compound; symmetry; method; energy of formation [eV/atom]
YMgAu6; C2/m, no. 12; r2SCAN; -0.55